barite-type strontium sulfate
functional: hybrid DFT (HSE06)
computed minimum direct band gap: 8.28 eV

ordered LiSb0.5As0.5 (P2_12_12_1)
functional: hybrid DFT (HSE06)
computed minimum direct band gap: 1.16 eV
computed band gap including spin-orbit coupling: 0.99 eV

LiRh2Sn intermetallic (P6_3/mmc)
functional: DFT (r2SCAN)
formation enthalpy: -0.32 eV atom⁻¹

MgPd6GaB (F-43m)
functional: DFT (r2SCAN)
net magnetization: 0.00 μB/atom

Al2ZrTe4Br2 (P-3m1), element: Te
functional: r²SCAN, with a core hole
mean Te 3d5/2 BE (with core hole): 573.13 eV
maximum Te 3d5/2 BE difference between sites: 1.73 eV

ordered TiSb0.5P0.5 (P6_3/mmc)
functional: DFT-PBEsol
maximum-to-minimum directional resistivity ratio: 1.34
phonon-limited resistivity along the most conductive direction at 300 K: 23.79 micro-ohm cm
300 K nanowire resistivity for a square cross section 8 nm on a side: 57.3 micro-ohm cm
electron momentum relaxation time at 300 K (Drude model): 34.4 fs
PBEsol plasma energy: 2.23 eV
phonon-limited electrical resistivity at 77 K from the Ziman formula: 2.66 micro-ohm cm

lithium tetraiodoindate (LiInI4) (I-4)
functional: DFT (LDA)
crystal density: 4.78 g/cc

Mg2Ir3Zn intermetallic (P6_3/mmc)
functional: DFT-PBEsol
net magnetization: 0.00 μB/atom